Computed values

r2SCAN+U shifted to the HSE06 gap run on tetragonal Cl2CrFIn in #123 finished: refractive index for 589 nm light polarised normal to the c axis = 2.33, index of refraction for c-polarized light (589 nm) = 2.15
r2SCAN+rVV10 shifted to the HSE06 gap run on monoclinic C6H2Br2ClF in #14 finished: real part of the refractive index at 589 nm with the electric field 15° off the a axis = 1.65, n (E ∥ b, λ = 589 nm) = 1.99, n(589 nm) at 18° from c = 2.05
r2SCAN shifted to the HSE06 gap run on monoclinic NOS2Y3 in #12 finished: n(589 nm) at 36° from c = 2.38, real part of the refractive index at 589 nm with the electric field 46° off the a axis = 2.39, n (E ∥ b, λ = 589 nm) = 2.41
r2SCAN shifted to the HSE06 gap run on orthorhombic NbO6TeTl in #46 finished: index of refraction for a-polarized light (589 nm) = 2.06, n (E ∥ b, λ = 589 nm) = 2.08, index of refraction for c-polarized light (589 nm) = 2.14
r2SCAN+rVV10 shifted to the HSE06 gap run on CaSn3Cl8 in R-3m finished: refractive index for 589 nm light polarised normal to the c axis = 2.16, index of refraction for c-polarized light (589 nm) = 2.03
r2SCAN+rVV10 shifted to the HSE06 gap run on monoclinic BSe4Tl in #15 finished: index of refraction for a-polarized light (589 nm) = 2.80, n (E ∥ b, λ = 589 nm) = 3.00, refractive index at 589 nm normal to the ab plane = 3.28
r2SCAN shifted to the HSE06 gap run on monoclinic intermetallic CsRbZnSn in #11 finished: n (E ∥ b, λ = 589 nm) = 3.79, n(589 nm) at 34° from c = 3.24, real part of the refractive index at 589 nm with the electric field 54° off the a axis = 4.49
r2SCAN+rVV10 shifted to the HSE06 gap run on tetragonal CeI2LaO2 in #99 finished: refractive index for 589 nm light polarised normal to the c axis = 2.02, index of refraction for c-polarized light (589 nm) = 1.95
r2SCAN+rVV10 shifted to the HSE06 gap run on triclinic C26H20B2Cl2N4O4 in #2 finished: refractive index for 589 nm light polarised at an angle of 40° to the b-axis = 1.58, n(589 nm) at 45° from c = 2.10, real part of the refractive index at 589 nm with the electric field 50° off the a axis = 2.68
r2SCAN+rVV10 shifted to the HSE06 gap run on monoclinic cesium promethium thulium telluride (Cs3Pm2TmTe6) in #12 finished: refractive index at 589 nm normal to the ab plane = 2.63, n (E ∥ b, λ = 589 nm) = 2.86, index of refraction for a-polarized light (589 nm) = 2.86
r2SCAN+rVV10 shifted to the HSE06 gap run on Ba3OS2 in P-3m1 finished: refractive index for 589 nm light polarised normal to the c axis = 2.17, index of refraction for c-polarized light (589 nm) = 2.20
r2SCAN+U+rVV10 shifted to the HSE06 gap run on orthorhombic Br4Cl2Cs2V in #69 finished: index of refraction for a-polarized light (589 nm) = 2.69, n (E ∥ b, λ = 589 nm) = 2.31, index of refraction for c-polarized light (589 nm) = 2.75